Calculations on the reaction Hf(acac)* + F* + Hacac(g) → Hf(acac)2* + HF(g) at a top Hf atom (originally bonded to 5 F and 1 O) on a-HfO$_2$ with an areal fluorine density of 6.7×10¹⁴ cm⁻² (cell area 1.19 nm²) with ωB97M-V//r²SCAN+rVV10 (remark: not checked against measurements; a state may be metastable; crowded by its periodic images; one patch of a glass that a learned potential made; the surface is metastable, as it has a lower form) yield a reaction energy of ligand uptake of -0.21 eV.
With r²SCAN+rVV10, we obtain for the reaction Al* + F* + Sn(acac)2(g) → Al(acac)* + SnF(acac)(g) at a top Al atom (originally bonded to 5 F) on α-AlF$_3$, (11-20) surface (cell area 1.39 nm²) (remark: not checked against measurements) a reaction energy of ligand uptake of -1.74 eV.
Calculations on the reaction Al* + TMEDA(g) → Al(TMEDA)* (TMEDA = tetramethylethylenediamine) at a top Al atom (originally bonded to 3 F and 3 O) on fluorinated α-Al$_2$O$_3$(0001) with 10.2 F/nm² (reconstructed surface, 1.37 nm² cell) with HSE06-D3(BJ)//r²SCAN+rVV10 (remark: not checked against measurements; the starting site has a lower form; the surface has many rebuilt forms, and lower ones may exist) yield a reaction energy of ligand uptake of -2.40 eV.